Calculated properties

scalar-relativistic PBE0 gives a free pair of neutral sulfur and lutetium atoms (collision: head-on, energy: CM frame, electronic state: lowest found) (remark: not checked against measurements) a distance of closest approach (at 1000 eV) of 0.573 Å and a distance of closest approach (at 3000 eV) of 0.4046 Å. scalar-relativistic LDA gives a free pair of neutral boron and calcium atoms (collision: head-on, energy: CM frame, electronic state: lowest found) (remark: not checked against measurements) a distance of closest approach (at 1 eV) of 1.656 Å, a distance of closest approach (at 3 eV) of 1.481 Å, a distance of closest approach (at 10 eV) of 1.194 Å, a distance of closest approach (at 30 eV) of 0.956 Å, a distance of closest approach (at 100 eV) of 0.719 Å and a distance of closest approach (at 300 eV) of 0.4909 Å. scalar-relativistic PBE0 predicts that a free pair of neutral scandium and rubidium atoms (collision: head-on, energy: CM frame, electronic state: lowest found) (remark: not checked against measurements) has a distance of closest approach (at 1000 eV) of 0.555 Å and a distance of closest approach (at 3000 eV) of 0.383 Å. scalar-relativistic r2SCAN gives a free pair of neutral rubidium and thallium atoms (collision: head-on, energy: CM frame, electronic state: lowest found) (remark: not checked against measurements; lacks spin-orbit coupling, which matters here) a distance of closest approach (at 1 eV) of 2.488 Å, a distance of closest approach (at 3 eV) of 2.229 Å, a distance of closest approach (at 10 eV) of 1.888 Å, a distance of closest approach (at 30 eV) of 1.568 Å and a distance of closest approach (at 100 eV) of 1.239 Å. scalar-relativistic MP2 gives a free pair of neutral fluorine and sulfur atoms (collision: head-on, energy: CM frame, electronic state: lowest found) (remark: not checked against measurements) a distance of closest approach (at 1 eV) of 1.225 Å, a distance of closest approach (at 3 eV) of 1.178 Å, a distance of closest approach (at 10 eV) of 1.075 Å, a distance of closest approach (at 30 eV) of 0.933 Å, a distance of closest approach (at 100 eV) of 0.746 Å and a distance of closest approach (at 300 eV) of 0.554 Å. scalar-relativistic ωB97M-V gives an isolated pair of neutral C and Au atoms (lowest electronic state found, head-on collision, by centre-of-mass energy) (remark: not checked against measurements) a distance of closest approach (at 1000 eV) of 0.4525 Å and a distance of closest approach (at 3000 eV) of 0.3008 Å. scalar-relativistic MP2 gives a free pair of neutral aluminum and titanium atoms (collision: head-on, energy: CM frame, electronic state: lowest found) (remark: not checked against measurements; less sure, as one determinant describes the pair poorly) a distance of closest approach (at 30 eV) of 1.190 Å. scalar-relativistic r2SCAN gives a free pair of neutral hafnium atoms (collision: head-on, energy: CM frame, electronic state: lowest found) (remark: not checked against measurements) a distance of closest approach (at 300 eV) of 0.968 Å, a distance of closest approach (at 1000 eV) of 0.747 Å and a distance of closest approach (at 3000 eV) of 0.570 Å. scalar-relativistic LDA predicts that a free pair of neutral tungsten atoms (collision: head-on, energy: CM frame, electronic state: lowest found) (remark: not checked against measurements; lacks spin-orbit coupling, which matters here) has a distance of closest approach (at 1 eV) of 1.616 Å, a distance of closest approach (at 3 eV) of 1.583 Å, a distance of closest approach (at 10 eV) of 1.505 Å, a distance of closest approach (at 30 eV) of 1.374 Å and a distance of closest approach (at 100 eV) of 1.176 Å. scalar-relativistic MP2 predicts that a free pair of neutral chromium and gallium atoms (collision: head-on, energy: CM frame, electronic state: lowest found) (remark: not checked against measurements; less sure, as one determinant describes the pair poorly) has a distance of closest approach (at 30 eV) of 1.257 Å. scalar-relativistic MP2 gives a free pair of neutral aluminum and scandium atoms (collision: head-on, energy: CM frame, electronic state: lowest found) (remark: not checked against measurements) a distance of closest approach (at 1000 eV) of 0.4264 Å and a distance of closest approach (at 3000 eV) of 0.2689 Å. scalar-relativistic LDA predicts that a free pair of neutral indium and rhenium atoms (collision: head-on, energy: CM frame, electronic state: lowest found) (remark: not checked against measurements) has a distance of closest approach (at 300 eV) of 0.980 Å, a distance of closest approach (at 1000 eV) of 0.740 Å and a distance of closest approach (at 3000 eV) of 0.545 Å.